{"formula": "amorphous HfO2 with 6.7 OH per nm²", "case": "surface Hf atom (bonded to 5 O; 3.1 Å below the adsorbate-free surface's top heavy atom) beside reacted SiH2 (turned into H3OSi (with OH from the slab, on O)), coverage 0.84 per nm²", "xc": "r²SCAN on r²SCAN+rVV10 geometries", "remark": "one small patch, and a learned potential made the glass; other products may be lower; less sure, as electrons probably drifted into a level that the hole pulls down", "Bader charge of Hf (with the core hole, counting its charge) [e]": 2.14}
{"formula": "β-gallium oxide", "case": "O–Hf defect pair (O_i–Hf_Ga), charge -1, on the Ga site with 6 O at 1.94 to 2.07 Å, atom: Hf with 7 O at 2.04 to 2.31 Å, part of the defect", "xc": "r2SCAN meta-GGA", "Bader charge of Hf (ground state) [e]": 2.59}